Simulation summary

An N atom (bonded to 2 C and Hf, and to Ru of the surface; one of 2 alike) of intact adsorbed Hf(NMe2)4 on (2×2)-O_hcp/Ru(0001) at θ_O = 0.25 (adsorption density 0.99 nm⁻²) was studied in r²SCAN on r²SCAN+rVV10 geometries, where its Bader charge on N in the ground state equals -1.17 e, its Bader charge on core-ionised N, counting the hole's positive charge equals -1.16 e, its adsorbate's uptake of Bader electrons in response to core ionisation (overstates the charge transfer) equals 0.58 and its max–min spread in initial-state N 1s chemical shifts among like atoms equals 0.07 eV. A Zn atom (bonded to 5 O at 1.97 to 2.50 Å) in amorphous In-Ga-Zn-O (In:Ga:Zn = 4:2:3) (defect-free quenched configuration #6) was studied in HSE06 on r²SCAN geometries (remark: such values missed their lab check; a learned potential made the glass), where its zinc-67 quadrupolar coupling C_Q equals 31.4 MHz. the second intermediate in the aqueous cleavage of the Si-O bond of Si(OH)2F-OSiH3 (a cluster model of SiO2) by HF with HCl (3 further explicit waters, etchant at 1 mol/L, its parts already together, associative path; at this point: adduct) was studied in B3LYP-D4/C-PCM, where its Si–O distance to the leaving group equals 1.863 Å. The reaction [C6H5O]* + MoCl5 → Cl* + [C6H5O]MoCl4 at a full inhibitor layer of phenol (bound by phenol + OH* → C6H5O* + H2O; 3.6 per nm²) on amorphous Al₂O₃ surface with an OH density of 7.2 nm⁻² (1.11 nm² supercell) was studied in HSE06-D3(BJ)//r²SCAN+rVV10 (remark: not checked against measurements; from a constrained structure, not a true saddle; its electronic state is in doubt; one patch of a glass that a learned potential made; the constraint may raise the top; the products lie above the transition state; the slab has a lower form), where its ΔE‡ relative to the separated reactants equals 0.20 eV. Within r²SCAN+rVV10, the reaction SiMe3(NMe2) → C5H14NSi* + H* (by C-H scission, on the surface's metal atoms; SiMe3(NMe2) = (dimethylamino)trimethylsilane) on W(110), with half a layer of O in threefold hollows (2×1) (1.13 nm² cell) (remark: not checked against measurements) is found to have an E(adsorbed products) − E(separated reactants), with the surface annealed of -0.62 eV. Within r²SCAN-D4/SMD//B3LYP-D4, the solution-phase reaction CH₃C(O)OOH + Ge(OH)₂(SiH₃)₂ → CH₃COOH + Ge(OH)₂(SiH₃)(OSiH₃) (solvent: water) (un-ionized molecules at 1 M in pure water, without explicit solvation) (remark: checked against only a few measurements) is found to have a ΔG_rxn at 25 °C of -442.7 kJ/mol. Within transition-state theory on rev-vdW-DF2//r²SCAN+rVV10, the reaction F* + SiF3* → SiF4 (ligand's removal by a reducing agent's fragment; following SiF4 → SiF3* + F*; the grafted Si is bonded to three Mo of the surface) on clean Mo(110) (1.12 nm² surface cell) (remark: not checked against measurements; a higher saddle may lie on the way; the products lie above the transition state) is found to have a base-10 logarithm of the barrier-crossing rate constant in s⁻¹ at 100 °C of 2.9, a base-10 logarithm of the barrier-crossing rate constant in s⁻¹ at 200 °C of 4.8, a base-10 logarithm of the barrier-crossing rate constant in s⁻¹ at 300 °C of 6.1 and a base-10 logarithm of the barrier-crossing rate constant in s⁻¹ at 400 °C of 7.0. the transition state of the gas-phase abstraction Ru(C6H6)(chd) + OH → Ru(cyclo[CH2CHCHCHCHCH])(C6H6) + H2O (doublet path; chd: 1,3-cyclohexadiene) was studied in ωB97X-D3(BJ), where its r(C–H) for the bond being broken equals 1.38 Å, its MBO of the breaking C–H bond equals 0.50, its r(O–H) for the bond being formed equals 1.21 Å and its BO_Mayer(O–H) of the forming bond equals 0.47. a rearranged model of amorphous InGaZnO₄ with OH termination in which chlorine replaces 3.4 OH groups per square nanometer (1.16 nm² surface cell) was studied in RPBE//r²SCAN+rVV10 (remark: a rebuilt layer, which a real surface needn't reach; one patch of a glass that a learned potential made), where its modification-induced vacuum level shift, measured against the potential deep inside the slab equals 0.77 eV. the formation of [TaO(C₃H₇NO₂)(OH)₃(H₂O)] and H₂O from [TaO(OH)₃(H₂O)₂] and C₃H₇NO₂ in aqueous solution (ligand, in any protonation state: L-alaninate) was studied in PBE0-D3(BJ)/SMD//B3LYP-D4 with 12 explicit outer waters (remark: not checked against measurements, and ωB97M-V/SMD's mean absolute error on binding constants is 1.8 log units), where its decadic logarithm of K_eq at 25 °C equals 1.0. The band of the Sn-H stretch of SnH3 bonded to Si (the lower in wavenumber of 2 such; one mode per cell) at the reacting site after the step SnH4(g) → SnH3* + H* (at the two atoms of one dimer (bare Si and bare Si)) on bare silicon (001) surface with a 2×1 reconstruction (cell area 2.4 nm²) was studied in r²SCAN+rVV10 (remark: the product may have lower forms), where its ν̃_harm equals 1858 1/cm, its Morse-corrected vibrational frequency equals 1789 1/cm and its harmonic frequency with H replaced by D equals 1319 1/cm. Within ωB97M-V/SMD//B3LYP-D4 with no outer waters, the aqueous species In(C₂H₄NO₂)(H₂O)₄²⁺ (octahedral, singlet, ligand bound by 1 O on N and 1 carbonyl O, protonated at amide N; ligand, in any protonation state: acetohydroxamate) is found to have an energy of the highest occupied molecular orbital of -9.344 eV, a LUMO energy level (E_LUMO, potentially a diffuse state) of -0.051 eV, a continuum solvation energy of -943.4 kJ/mol and an electric dipole moment with respect to the center of mass of 11.63 D. Within r²SCAN+rVV10, polar orthorhombic (Pca21) ZrO₂ with Sc on 6.25% of the cation sites and Nb on 6.25% of the cation sites (zero external stress, random alloy modelled by one Zr₂₈Sc₂Nb₂O₆₄ SQS) (remark: not checked against measurements) is found to have a cell length a of 5.260 Å, a b-axis length of 5.044 Å and a lattice parameter c of 5.071 Å. an interstitial O2 molecule in amorphous Ga-Zn oxide (Ga:Zn = 1:5) (at a site beside a void where it rests at charge 0 as a triplet O2 molecule, with O bonded to no metal, and O bonded to Zn at 2.46 Å, Fermi level at the conduction band minimum, against O2 gas) was studied in HSE (remark: a learned potential made the glass; not checked against measurements, and a related check on crystals missed; without dispersion; one site in one model), where its energy required to form the defect in charge state 0 equals 0.74 eV. The (0001) I3 (T2) stacking fault in SiC (P6₃mc) (spacing between periodic images d = 50 Å) was studied in HSE06 on r²SCAN geometries, where its calculated band gap of the perfect crystal equals 3.160 eV. An In atom (neighbours O at 2.15, 2.18, 2.19 and 2.42 Å; H at 1.80 Å; nearest metal In at 3.19 Å; 1.8 Å from the defect) at an O vacancy holding two H (charge +2; as one H on metal and a hydroxyl; the missing O was bonded to 4 In; nearest metals In at 2.0 Å, In at 2.3 Å, In at 2.4 Å, In at 3.0 Å and In at 3.7 Å) in amorphous In2O3 was studied in LAK ΔSCF on r²SCAN geometries (remark: not checked against measurements; a learned potential made the glass; without the cell's charged background, about 0.2 eV higher per unit of positive charge), where its ΔBE(In 3d) relative to the In mean in the defect-free film equals 0.33 eV. Within PBE0-D3(BJ)//ωB97X-D3(BJ), gaseous MoBr4 (remark: the singlet is spin-contaminated, so the true gap may be twice this) is found to have an energy of the singlet state with respect to the triplet state of 34.6 kJ/mol. the gas-phase reaction Sn(SiH3)Cl3 → Sn(SiH3)Cl2 + Cl was studied in a collision-limit estimate on r²SCAN-D4//PBE0-D3(BJ) (remark: not checked against measurements), where its common logarithm of an upper bound on the high-pressure-limit rate constant in s⁻¹ at 200 °C equals -21.5, its common logarithm of an upper bound on the high-pressure-limit rate constant in s⁻¹ at 300 °C equals -14.7 and its common logarithm of an upper bound on the high-pressure-limit rate constant in s⁻¹ at 400 °C equals -9.9. the reaction Si2* → 2 Si* on Ru/Si-terminated CsCl-type RuSi(110) was studied in harmonic transition-state theory on rev-vdW-DF2 (remark: this method missed its lab check on barriers), where its base-10 logarithm of the forward reaction rate constant in s⁻¹ at 200 °C equals 4.9, its base-10 logarithm of the forward reaction rate constant in s⁻¹ at 300 °C equals 6.3, its base-10 logarithm of the forward reaction rate constant in s⁻¹ at 400 °C equals 7.3 and its log10 of the backward rate constant in site⁻¹ s⁻¹ at 300 °C and unit coverages equals 8.4. H(ads) on Rh(111) predosed with B to 23.8 atoms per nm² (surface cell area 1.01 nm²) was studied in RPBE//rev-vdW-DF2 (remark: the same calculation in rev-vdW-DF2 missed its lab check on clean surfaces; the surface itself rearranges; the layer rearranges into a lower form than its reference; the layer has a lower arrangement that the search missed), where its formation energy relative to H₂(g) equals -0.68 eV and its ΔE_ads relative to the clean surface (positive = weaker adsorption) equals -0.30 eV. Vacancy-mediated migration of W in Ti (P6₃/mmc) (substitutional on the Ti site, paired with V_Ti) was studied in RPBE on r²SCAN geometries (remark: not checked against measurements), where its binding energy of the solute–vacancy pair (positive values mean binding) equals 0.11 eV. amorphous Ir65Al35 (melt-quenched) was studied in GGA-PBEsol (remark: a learned potential made the glass), where its typical spacing between each aluminum atom and the closest other aluminum atom equals 2.76 Å, its typical nearest-neighbor distance d_NN from Al sites to Ir atoms equals 2.46 Å and its typical spacing between each iridium atom and the closest other iridium atom equals 2.62 Å. ZrSi2 (Cmcm) (stoichiometric crystal) was studied in r²SCAN + transition-state theory with r²SCAN vibrations (remark: this method missed its lab check on diffusion in compounds; a lower path may exist), where its Arrhenius activation energy of the b-axis mass-transport diffusion coefficient of complete formula units (not a tracer coefficient) at 300 °C equals 6.89 eV, its common logarithm of the b-axis net-transport diffusivity (not the tracer value) of whole formula units in cm²/s at 100 °C equals -91.0, its common logarithm of the b-axis net-transport diffusivity (not the tracer value) of whole formula units in cm²/s at 300 °C equals -58.5, its common logarithm of the b-axis net-transport diffusivity (not the tracer value) of whole formula units in cm²/s at 400 °C equals -49.5, its pre-exponential factor of the net-transport (non-tracer) diffusion coefficient of whole formula units along the b axis equals 100 cm²/s and its ΔV* of the net-transport diffusivity of whole formula units (not tracer), along b equals 1.03 atomic volumes. Within LDA on r²SCAN+rVV10 geometries, interstitial H in the +1 charge state bonded to O at a (112̄0) 180° domain wall in wurtzite-phase ZnO (armchair inversion domain boundary, supercell charge +1, wall cross-section 116 Å² per defect, wall advancing without bending) (remark: not checked against measurements; the defect partly reverses its neighbours; uncorrected for its images' field, which can attract the wall) is found to have a domain-wall step barrier through the defect, easier direction of 0.907 eV, a ΔE‡ of the domain-wall step through the defect, harder direction of 0.907 eV, an overall barrier to wall passage through the defect, lower-barrier direction of 1.419 eV and an E_a for domain-wall motion past the defect (overall, hard direction) of 1.421 eV. Within HSE, a Br dopant on a Se site in α-GeSe (Pnma) (chemical potentials referenced to the elemental phases) (remark: not checked against measurements) is found to have a formation energy with the Fermi level at midgap of 0.36 eV, an energetically most favorable charge state, Fermi level halfway between VBM and CBM of 1 e, a formation energy (charge +1, Fermi level at VBM) of -0.33 eV and a formation energy (charge -1, Fermi level at VBM) of 2.21 eV. Within r²SCAN+rVV10, a free-standing (011) film of 5 cation layers cut from non-polar orthorhombic (Pbcn) ZrO2 (indexed on a 5.0 × 5.6 × 5.2 Å cell, bare) (remark: not checked against measurements; the Pbcn crystal isn't quite a minimum; it may have no barrier to the lower form; only metastable; the k-mesh can miss a band edge) is found to have a depth of the bulk conduction band minimum below the mean vacuum level of the two faces of 1.57 eV. the gas-phase ion-pair formation e⁻ + HfCl2(NEt2) → HfCl2⁻ + NEt2⁺ (rearranged) + e⁻ was studied in r²SCAN-D4//ωB97X-D3(BJ) (remark: not checked against measurements), where its 0 K thermochemical limit for the reaction equals 8.14 eV. the gas-phase oxidative addition Ru(tmm)(CO)2 + SiH2Cl2 → Ru(SiH2Cl)(tmm)Cl(CO)2 (tmm: trimethylenemethane) was studied in ωB97X-D3(BJ), where its atomic charge of Ru in the first reactant from Hirshfeld population analysis equals 0.34 e, its second reactant's reacting Si–Cl bond length equals 2.04 Å, its Mayer bond order in reactant 2 of the Si–Cl bond involved in the reaction equals 1.18 and its Hirshfeld charge at the Si center of the second reactant equals 0.35 e. S in place of one Ta atom 1.3 Å below the Al-terminated Al3Ta(110) surface (S relaxes off the site) was studied in BEEF-vdW on rescaled rev-vdW-DF2 geometries (remark: the same calculation in rev-vdW-DF2 missed its lab check on pure metals; metastable, as the impurity lies over 1 eV lower away from the site), where its formation energy of substitutional S on the Ta site relative to H₂S(g) − H₂(g) and Ta(s) equals 1.77 eV and its segregation energy E_seg with respect to the same type of site at a depth of 4.0 Å (negative if this site is favoured) equals 0.14 eV. Within r²SCAN-D4 on a saddle from the learned potential OrbMol-v2, the gas-phase ligand exchange Rh(Me-amd)(CO)2 + AlH3 → RhH(CO)2 + AlH2(Me-amd) (Me-amd: N,N'-dimethylacetamidinate) (remark: not checked against measurements; DFT didn't confirm this saddle) is found to have a relative electronic energy of the singlet TS for step 2 of 2 (separated reactants taken as zero) of -173.0 kJ/mol. *Nb(CH₃)₃Cl₂ → *Nb(CH₂)(CH₃)₂Cl₂ + *H on NbSi₂(101̄2) (Si-terminated) was studied in harmonic transition-state theory on optB88-vdW//rev-vdW-DF2 (remark: the same calculation in rev-vdW-DF2 missed its lab check on barriers; the barrier may be too low, as DFT didn't follow the whole path), where its base-10 logarithm of the forward reaction rate constant in s⁻¹ at 200 °C equals 8.9, its base-10 logarithm of the forward reaction rate constant in s⁻¹ at 300 °C equals 9.6, its base-10 logarithm of the forward reaction rate constant in s⁻¹ at 400 °C equals 10.1 and its reactive sticking coefficient at 300 °C (log10) equals 0.0. the second transition state in the aqueous oxidation of the Ga-P bond of Ga(OH)2(H2O)-PH2 (a cluster model of GaP) by H2O2 (3 further explicit waters, etchant at 1 mol/L, multistep oxidation; at this point: Ga-O forms) was studied in B3LYP-D4/C-PCM, where its Ga–P distance to the leaving group equals 2.458 Å, its imaginary frequency magnitude equals 69 1/cm, its bond-forming Ga–O distance equals 2.863 Å and its bond angle between the attacking and departing groups equals 177 degrees.